DFT results

[r2SCAN molecular dynamics] initially bare Mo(110), then modified (added N: 3.6 per nm²), recoil ejection of Mo from the surface, kick along the outward normal to the Mo atom, which has 10 Mo-Mo and 1 Mo-N bonds to the surface and lies 1.08 Å below the highest atom, 0.84 nm² cell at 0 K, one trajectory after a recoil of 11.49 eV: maximum attractive force on the departing Mo atom = 3.76 eV/Å, upward displacement of the Mo atom at maximum force = 0.50 Å, off-normal flight angle at the point of Mo escape = 51 deg, E_∥ of Mo as it clears the surface = 0.53 eV, instantaneous kinetic energy of the substrate atoms as the Mo breaks clear = 1.74 eV, maximum atomic displacement in the slab as the Mo atom clears the surface = 1.42 Å